{"compound": "Rh(Me-amd)(CO)2 adsorbed on Al/Rh-terminated RhAl(110)", "system": "Me-amd: N,N'-dimethylacetamidinate", "method": "optB88-vdW//rev-vdW-DF2", "remark": "the same calculation in rev-vdW-DF2 missed its lab check", "adsorption energy E_ads (negative = bound) [eV]": -3.05, "energy of formation from Rh(s), CH4(g), NH3(g), H2O(g) and H2(g) [eV]": 5.80}
{"compound": "clean W(110)", "system": "reaction [C2H3O2]* + Mo(NtBu)2(NMe2)2 → NMe2* + [C2H3O2]Mo(NtBu)2(NMe2)* (Mo(NtBu)2(NMe2)2 = bis(tert-butylimido)bis(dimethylamido)molybdenum) at a full inhibitor layer of acetic acid (bound by AcOH → C2H3O2* + ½ H2; 7.4 per nm²), 1.48 nm² supercell, gas pressure 10 Pa", "method": "transition-state theory on rev-vdW-DF2//r2SCAN+rVV10", "remark": "not checked against measurements; from a constrained structure, not a true saddle; with estimated vibrations", "log10 of the rate constant from the adsorbed state in s⁻¹ at 250 °C": -60.6}